Calculated properties

ReTe2Cl12 in P-1, +2.4% uniaxial strain along [001], other dimensions held by B1WC → calculated band gap 2.10 eV
KAg2AsO4 in I222 by r2SCAN → electron effective mass 0.35 m_e
ordered Cs0.75Na0.25Te in Immm, -0.8% uniaxial strain parallel to [001] by PET-OMAD-S (machine-learned potential) → strain energy E_s 0.216 meV per atom, tension-positive uniaxial stress -0.189 GPa
C10H4F2O2Se in Pnma by r2SCAN+rVV10 → reciprocal of the direction-averaged inverse hole effective mass 6.455 m_e